Simulation summary

## In5AlN6 in R3
HSE06 hybrid DFT results
calculated lowest direct bandgap: 1.299 eV

## B₄Al₂PSb₅ in P3m1
r2SCAN+SOC results
E_f: 0.2 eV atom⁻¹

## TlKO₂ in R3̄m
SevenNet-l3i5 (machine-learned potential) results
remark: without LO-TO splitting
highest optical phonon frequency at Γ: 391 cm^-1

## BiLuRa₂O₆ in C2/m, constrained to the Ra₂LaBiO₆ lattice
DFT (PBEsol) results
remark: doubtful
direction-averaged optical dielectric constant: 5.727
static refractive index n(0) averaged over directions: 2.393

## Zn₈SeTe₇ in P3m1, biaxial ε_∥ = -3%, (101̄0) plane
AM05 results
calculated VBM–CBM gap: 0.6 eV

## ScAsSe3 in P21/m
DFT (PBEsol) results
E_f: -0.9 eV atom⁻¹

## Ru₃Nb₂La in P4/mmm
SOGGA results
DOS within ~0.4 eV of E_F: 0.681 states/eV per atom

## NbLaBa₂O₆ in R3̄, biaxial ε_∥ = +0.8%, (0001) plane
GAM results
calculated lowest direct bandgap: 3.268 eV

## V2Co in I4/mcm
HSE06 hybrid DFT results
lowest zone-center optical phonon frequency (negative if imaginary): 143.3 cm^-1

## SrGaSn3 in I4mm
PET-OMAD-S (machine-learned potential) results
remark: doubtful: this method may have relaxed the cell to another structure than the given one
atomic volume: 28 Å³/atom

## Ga₃Rh₂Ru in P4/mmm
DFT (PBEsol) results
DOS within ~0.4 eV of E_F: 0.340 states/eV per atom

## Nb₂WTa₂C₅ in P3m1
DFT (PBEsol) results
atomic volume: 11 Å³/atom